tungsten(IV) sulfide (WS2), freestanding sheet, bilayer, 0° twist, S atop S by revPBE → electron affinity 3.72 eV